{"formula": "Heusler MgNi₂In", "xc": "DFT-r2SCAN", "shear modulus [GPa]": 44, "Young's modulus [GPa]": 117}
{"formula": "Na3Ca2Ru2Si2", "sg": "I4/mmm", "xc": "DFT-r2SCAN", "shear modulus [GPa]": 18, "Young's modulus [GPa]": 44}
{"formula": "Li₃Ba₃Pb₂Bi", "sg": "P6̄m2, #187", "case": "ISPIN = 1", "xc": "DFT-r2SCAN", "shear modulus [GPa]": 19, "Young's modulus [GPa]": 46}
{"formula": "AlRuReO₆", "sg": "P4₂nm, #102", "xc": "DFT-r2SCAN", "shear modulus [GPa]": 124, "Young's modulus [GPa]": 322}
{"formula": "Co₅O₈", "sg": "Cmc2₁, #36", "xc": "r2SCAN+U", "shear modulus [GPa]": 92.4, "Young's modulus [GPa]": 240}
{"formula": "cesium bromodiiodide", "sg": "Pnma, #62", "xc": "r2SCAN+rVV10", "shear modulus [GPa]": 6, "Young's modulus [GPa]": 16}
{"formula": "Pb5Br4F6", "sg": "I4/mmm", "xc": "DFT-r2SCAN", "shear modulus [GPa]": 18, "Young's modulus [GPa]": 47}
{"formula": "Na3TaSe4", "sg": "P21", "xc": "r2SCAN+rVV10", "shear modulus [GPa]": 7.9, "Young's modulus [GPa]": 20.6}